First-principles data

Task: estimate the r2SCAN meta-GGA result for a neutral F-site vacancy in rutile ZnF2 (24-atom simulation cell, F-rich chemical potentials).
Answer: formation energy 5.91 eV

Q: What does HSE06@PBE give for the tetragonal ZrO2(100) surface (P4_2/nmc, No. 137) (5.4 Å thick layer)?
A: The theoretical smallest direct gap is 4.412 eV.
When ZrO2 (tetragonal, P42/nmc) is measured, the smallest direct gap is 5.87 eV (film, nanostructure, 5 nm layers in Al2O3 nanolaminate, Al2O3 absorption subtracted, optical transmission and reflection).

Task: estimate the DFT (PBEsol) result for the orthorhombic WMoGeSi3(010) surface (Amm2, No. 38) (6.9 Å thick layer).
Answer: density of states within about 0.2 eV of the Fermi level 0.669 states/eV per atom

Task: estimate the WC result for the trigonal Al2PSb(11-20) surface (P3m1, No. 156) (4.1 Å thick layer) (remark: doubtful: it includes the strain energy of another functional's geometry).
Answer: surface energy 0.57 J/m2